compound & space group & theory & remark & E$_{form}$ [eV/atom] \\
\hline
hexagonal CuTa & P6$_3$/mmc & vdW-DF2 & - & 0.59 \\
tetragonal HfW$_2$CN$_2$ & I4/mmm & GGA-PBEsol & doubtful: it includes the strain energy of another functional's geometry & -0.40 \\
monoclinic Mo$_5$W$_3$N$_8$ & Pm & AM05 & doubtful: it includes the strain energy of another functional's geometry & -0.64 \\
tetragonal manganese nickel nitride (Mn$_3$NiN) & P$\bar{4}$m2 & GGA-PBEsol & doubtful: it includes the strain energy of another functional's geometry & -0.25 \\
monoclinic Ta$_2$WHfSi$_4$ & Pm & DFT-LDA & - & -0.47 \\
rhombohedral V$_4$TaHf & R$\bar{3}$m & GGA-PBE & - & -0.03 \\
hexagonal Ag$_9$GdMg$_2$ & P6$_3$/mmc & PBE+U & - & -0.11 \\
GaBAsSb & R3m & MACE-MPA-0 (machine-learned potential) & - & 0.20 \\
Al2PAs & R3m & SevenNet-0 (machine-learned potential) & - & -0.57 \\
trigonal WSnS$_2$Se$_2$ & P3m1 & GGA-PBE & doubtful: it includes the strain energy of another functional's geometry & -0.25 \\
monoclinic Lu$_2$C$_2$O$_7$ & C2/m & SevenNet-l3i5 (machine-learned potential) & - & -2.22 \\
SrCaTi2O6 & Cmmm & GGA-PBE & - & -3.14 \\